Within optB86b-vdW+SOC, Sr4BiMoH4 in Cmmm (remark: doubtful: it includes the strain energy of another functional's geometry) is found to have an excess enthalpy over a mechanical mixture of I4/mmm Sr2BiH2 and I4/mmm Sr2MoH2 of -23.05 meV atom⁻¹.